Task: estimate the optB88-vdW result for VAu5 in P2/m ((001) plane strained biaxially by +0.75%).
Answer: magnetization M 0.0 μ_B/atom

Q: What does DFT-r2SCAN give for Ti6Nb2CN in Fm-3m?
A: The average DOS within approximately ±0.4 eV of the Fermi level is 0.748 states/eV per atom, the max. Γ phonon freq. (computed cell) is 603.4 1/cm and the ΔH_mix relative to Ti3NbN (Pm-3m) and Ti3NbC (Pm-3m) is -9.05 meV/atom.

Q: What does vdW-DF-C09 give for IrRhZnSi in F-43m?
A: The average DOS within approximately ±0.2 eV of the Fermi level is 0.465 states/eV per atom and the Fermi-surface average of vF is 3.997 10⁵ m/s.

Q: What does DFT-PBEsol give for LaCu2Ni3 in P6/mmm (remark: without LO-TO splitting)?
A: The highest phonon wavenumber at q = 0 (without LO–TO splitting) is 301 1/cm.